Crystal  Symmetry  System  experiment  Theory  E_vac − E_CBM [eV]
Si2CN4  Aea2  (100) face, thickness t = 13.8 Å  -  HSE06@PBE  2.3
ZrTiO4  I-4m2  (100) surface, 7.8 Å film  -  HSE06  3.2
α-cristobalite-like CO2  P41212  (001) face, thickness t = 7.0 Å  -  PBEsol  3.7
Cu2GeSe3  Cc  (010) face, thickness t = 17.9 Å  -  r2SCAN  4.6
ordered Ga0.5Al0.5As  -  (11-20) slab, ~10 Å thick ({110} of the parent cubic lattice)  -  PBE0@PBE  3.8
PbSnSe2  P4/nmm  (100) face, thickness t = 4.3 Å  -  r2SCAN  3.4
CrSiTe3  R-3  two-dimensional (2D) nanosheet, 1 monolayer  -  PBE  4.4
ordered Hf0.5Zr0.5O2  I41/a  (110) face, thickness t = 7.1 Å  -  PBEsol  2.3
zinc-blende AlN  -  (110) face, thickness t = 7.7 Å  AlN (P63mc): electron affinity = 1.9 eV  PBEsol  3.2
In2Al3AsSb4  R3m  (11-20) face, thickness t = 6.7 Å  -  PBE+D3(BJ)  4.6
YScInN3  P3m1  (11-20) surface, 6.6 Å film  -  r2SCAN  2.7
pyrite-type OsSe2  -  (001) face, thickness t = 8.9 Å  -  r2SCAN  4.5